Simulation summary

Task: estimate the PBEsol ΔSCF on r2SCAN+rVV10 geometries result for an O atom (in a molecule with no bond to the surface; bonded to C and Si; accepting an H bond from O; one of 2 alike) of intact adsorbed SiPh(OMe)3 on amorphous SiO2 with 4.1 OH per nm² (coverage 0.69 per nm²) (remark: not checked against measurements; one small patch, and a learned potential made the glass; the surface is metastable, as it has a lower form).
Answer: core-level O 1s binding-energy shift (relative to O bonded to C and Si in gaseous SiPh(OMe)3) 0.39 eV

Q: What does r2SCAN+rVV10//rev-vdW-DF2 give for adsorbed Al(CH3)I splitting into adsorbed AlI and CH3 on θ-CuAl2(101) (Al/Cu-terminated) (remark: this method puts whole depositions too far uphill)?
A: The reaction energy with each species adsorbed separately is 0.06 eV.

Task: estimate the TASK on r2SCAN geometries result for I-substituted β-Ga2O3 (C2/m, I on O sites, I/(I+O) = 5.56 at.%, 3.2×10²¹ cm⁻³) (neutral dopant array, 3 Ga nearest neighbours (1 tetrahedral), unrelaxed cell (undoped r2SCAN lattice), SOC off) (remark: not checked against measurements; the valence band edge is ill-defined).
Answer: calculated band center of the lowest impurity band in the band gap, measured from the valence band maximum 0.25 eV, calculated bottom of the lowest-lying impurity band within the bandgap, relative to the VBM -0.35 eV, calculated top of the lowest impurity band in the band gap, measured from the valence band maximum 0.68 eV, lowest in-gap IB filling 100 %, I contribution to the lowest impurity band within the band gap 34 % and I-neighbor fraction of the lowest IB in the gap 6 %

Q: What does RPBE//rev-vdW-DF2 give for the reaction Al(CH3)F* → Al(CH3)* + F* on Rh(100)?
A: The transition-state energy relative to the adsorbed reactant is 0.79 eV.

Q: What does PBEsol ΔSCF on r2SCAN+rVV10 geometries give for a surface O atom (bonded to 2 Al; accepting an H bond from N; 2.4 Å below the adsorbate-free surface's top heavy atom) beside reacted Mo(NtBu)2(NMe2)2 (turned into C12H31MoN4 (with H from the slab, on O)) on amorphous Al2O3 bearing 7.2 OH groups per square nanometer (areal coverage of 0.45 per square nanometer) (remark: its lab check passed, but had no case like this; one small patch, and a learned potential made the glass; the surface is metastable, as it has a lower form; other products may be lower)?
A: The binding energy Eb of the oxygen 1s level with respect to the vacuum level of the surface without adsorbates (calibrated to one measured line) is 535.44 eV and the O 1s chemical shift referenced to the substrate's own O 1s line is -0.60 eV.

Task: estimate the r2SCAN+rVV10 result for the Ru(10-10) surface carrying 2.2 adsorbed hydrogen atoms per nm², with no termination before adsorption (0.92 nm² surface cell) (remark: from a provisional projection; its electronic state is in doubt; r2SCAN+rVV10's magnetism here may be an artefact).
Answer: ICOHP_avg,before of retained Ru–Ru back bonds for surface Ru that ends up bonded to 1 added H -1.64 eV and back-bond strength as mean ICOHP after modification, intact Ru–Ru bonds of surface Ru bonded to 1 added H -1.55 eV

Q: What does LAK on r2SCAN geometries give for an In atom (bonded to 6 O; 3.52 Å from the defect) at an O vacancy (charge 0; the missing O was bonded to 2 In and 1 Zn; nearest metals Zn at 1.2 Å, In at 1.9 Å, In at 2.1 Å, Zn at 3.2 Å and Zn at 3.4 Å) in amorphous In-Zn oxide (In:Zn = 1:3) (remark: such values missed their lab check, which had only other elements; a learned potential made the glass; the sign means little, as η is near 1)?
A: The ¹¹⁵In NQCC (C_Q) is 76 MHz.

Task: estimate the r2SCAN on r2SCAN+rVV10 geometries result for a C atom (bonded to N and 2 C; C-N 1.35 Å, C-C 1.40 to 1.41 Å) of intact adsorbed benzotriazole on OH-terminated m-ZrO2(-111) (4.5 bridging OH nm⁻²) (areal coverage of 0.75 per square nanometer) (remark: at best metastable, as a reacted form is lower; a bond of the surface opens).
Answer: Q_Bader of C (ground state) 0.38 e, atoms-in-molecules (AIM) charge on C with the core vacancy present and its charge counted -0.79 e and Bader electrons gained by the adsorbate upon core-hole creation (overestimates the charge transfer) 0.12

Q: What does rev-vdW-DF2 give for an ordered monolayer of the phosphonic acid C6H6F9O3P (R-PO(OH)2 → RPO3H* + ½ H2, R = 1H,1H,2H,2H-perfluorohexyl) on pristine (100) face of TiN (3.74 molecules/nm², 2 per cell) (remark: this kind of calculation missed its lab check; such changes were mostly too negative)?
A: The work function change upon coating is 2.15 eV.

Q: What does hybrid DFT (HSE06) give for Co on Ga's site in beta-Ga2O3 [C2/m] (on the 4i site with 6 O neighbours at a mean 2.00 Å, with the pure elements as reservoirs) (remark: a hybrid suits this metal reservoir poorly; not checked against measurements)?
A: The formation energy (charge +1, Fermi level at VBM) is 0.86 eV and the formation energy (charge -1, Fermi level at VBM) is 4.32 eV.

Task: estimate the r2SCAN on r2SCAN+rVV10 geometries result for intact adsorbed CO on clean anatase-TiO2(101) slab (areal coverage of 0.86 per square nanometer).
Answer: adsorbate-induced vacuum level shift relative to the adsorbate-free surface -0.25 eV

Task: estimate the HISS result for oxygen vacancy (V_O) in the vicinity of the HfO2/GaN(0001) interface (3.9 Å from the N-face GaN (000-1) interface (interface 2) into the amorphous HfO2, bonded to 4 Hf) (remark: one site in one model; a metastable level in HSE06; the same calculation in HSE06 missed its lab check).
Answer: energy of the +1/0 transition level relative to the valence-band edge of GaN 3.08 eV

Q: What does DFT (r2SCAN) give for an O atom (neighbours Ga at 1.86 Å (which has 4 O), Ga at 1.89 Å (3 O), Zn at 1.91 Å (4 O); 3.02 Å from the defect) at an O vacancy holding one H (charge 0; as H on metal; the missing O was bonded to 1 In, 1 Ga and 1 Zn; nearest metals In at 2.0 Å, Zn at 2.2 Å, Ga at 2.4 Å, Zn at 3.1 Å and Zn at 3.2 Å) in amorphous multicomponent oxide with In, Ga and Zn cations in a mole ratio of 1:1:2 (remark: a learned potential made the glass; it may ionize in a larger cell; this form is never the stable one in HSE06)?
A: The l = 0 component of the spin population in the atom's PAW augmentation sphere is 0.006 electrons and the p contribution to the atom's net spin in its projector augmented-wave (PAW) sphere is 0.031 electrons.

Task: estimate the G0W0@ωB97X-D3(BJ)//ωB97X-D3(BJ) result for gaseous ZnMe2(NHMe2) (name: (dimethylamine)dimethylzinc).
Answer: electron binding energy of occupied level 1, numbered downward from the highest with degenerate levels taken together 8.7 eV

Task: estimate the DD-RSH-CAM result for a Ru_Si center in ZrSiO4 [I41/amd] (remark: a further charge may be stable; the carriers may be the host's own; a charge may not be stable).
Answer: upper limit of the stable charge-state range 3 e and q_min (lowest stable charge state) -4 e

Task: estimate the B3LYP-D4/C-PCM with no outer waters result for the neutral complex [Hf(C4H4O4)(OH)2(H2O)2] in water (octahedral, singlet, ligand bound by 2 carboxyl O; ligand, in any protonation state: succinate).
Answer: shortest Hf–O bond distance to the ligand's carboxyl O 2.087 Å, maximum Hf–O(carboxyl) bond distance 2.103 Å, hafnium–hydroxide bond length 1.985 Å, shortest Hf–OH2 bond length 2.271 Å and maximum Hf–O distance to coordinated water 2.329 Å

Task: estimate the hybrid DFT (HSE06) result for a Mo_Al center in AlN (charge state 0, total spin 1/2, point group approx. Cs) (remark: the ground state is unsure).
Answer: integrated spin density summed over all Al sites 0.05 electrons, integrated spin density summed over all Mo sites 0.79 electrons and integrated spin density summed over all N sites 0.15 electrons

Q: What does HSE06 (partly with r2SCAN force constants) + T-matrix and Boltzmann transport give for interstitial Cl in zinc-blende BP [F-43m] (charge +1, no free-carrier scattering, 1e20 defects/cm³) (remark: the same calculation in r2SCAN missed its lab check on dopants that give free carriers; from a small supercell, whose images affect the defect strongly)?
A: The 300 K lattice thermal conductivity with phonon MFPs boundary-limited to 20 nm is 27.7 W/m·K, the 300 K lattice thermal conductivity with phonon MFPs boundary-limited to 100 nm is 62.8 W/m·K and the 300 K lattice thermal conductivity with phonon MFPs boundary-limited to 1000 nm is 115 W/m·K.

Q: What does hybrid DFT (HSE06) give for a vanadium dopant on a Si site adjacent to an As dopant on a Si site in 4H-SiC [P63mc] (4H polytype, charge 0, spin 1, on the hexagonal site of Si and the quasi-cubic site of Si, about Cs symmetry, nucleus: Si with 4 C at 1.84 to 1.90 Å, 3.1 Å from the atom with the most spin, mean of 2 alike) (remark: the isotropic part lacks core polarization)?
A: The isotropic hyperfine constant a(²⁹Si) is -13.5 MHz and the ²⁹Si anisotropic hyperfine parameter b (with A∥ = a + 2b) is -0.94 MHz.

Q: What does HSE06 ΔSCF give for an O atom (bonded to 1 Al at 1.80 Å, 1 Ga at 1.90 Å and 2 Zn at 2.01 to 2.19 Å; 2.6 Å from the defect's centre; 0.4 Å into the amorphous Al2O3 from the interface) at an O vacancy with added N (charge +2; spin moment 1 μB; 0.6 Å into the amorphous InGaZn4O7 from the interface) in a stack of a-Al2O3-coated a-InGaZn4O7 (remark: atoms' shifts narrowly missed their lab check; one small model of the interface; the mean of any spin-split line; includes a wider rearrangement of the stack)?
A: The EB − ⟨EB⟩ for O 1s (average taken inside the amorphous Al2O3 without the defect) is 0.59 eV.

Q: What does ωB97M-V/SMD//B3LYP-D4 give for the aqueous oxidation of the Ge-Ge bond of Ge(GeH3)3-GeH3 (a cluster model of germanium) by H2O2 with F⁻ (3 further explicit waters, etchant at 1 mol/L, its parts already together, one-step oxidation) (remark: this method missed its lab check)?
A: The relative electronic energy of the pre-reactive complex (separated reactants set to zero) is -29.0 kJ mol⁻¹, the electronic energy of the transition state relative to the separated reactants (2 Ge-O bonds form, Ge-Ge breaks, O-O breaks and H transfer) is 110.8 kJ/mol and the Eel(product complex) − Eel(separated reactants) is -366.2 kJ mol⁻¹.

Task: estimate the binary-encounter-Bethe (BEB) theory on G0W0 levels//ωB97X-D3(BJ) result for gaseous SnCl2(OtBu) (name: (tert-butoxo)dichlorotin) (remark: not checked against measurements).
Answer: total electron-impact ionization cross section at 10 eV 0.0650 Å², total electron-impact ionization cross section at 12 eV 0.517 Å², total electron-impact ionization cross section at 15 eV 3.16 Å², total electron-impact ionization cross section at 20 eV 8.76 Å², total electron-impact ionization cross section at 30 eV 16.5 Å² and total electron-impact ionization cross section at 50 eV 22.6 Å²

Task: estimate the hybrid DFT (HSE06) result for the Sn_C–Mg_C pair in C [Fd-3m] (ground-state structure at each charge state q).
Answer: defect relaxation volume for q = 0 22.3 Å³, biaxial strain coefficient of the formation energy, (001) plane, tensile strain positive, charge state q = 0 -1151 meV/%, rate of change of the formation energy with uniaxial-stress tensile strain along [110], q = 0, lowest value over orientations -735 meV/% and strain derivative of the defect formation energy for uniaxial stress along [110] (tensile strain positive), charge state 0, maximum over defect orientations -405 meV/%

Task: estimate the PBE0-D3(BJ)//ωB97X-D3(BJ) result for the gas-phase insertion Pt(CH3)2(CO)2 + SiF2 → Pt(SiF2CH3)(CH3)(CO)2 (remark: the same calculation in ωB97M-V missed its lab check on activation energies).
Answer: Δ‡H at 298 K (singlet PES, referenced to separated reactants) -13.4 kJ mol⁻¹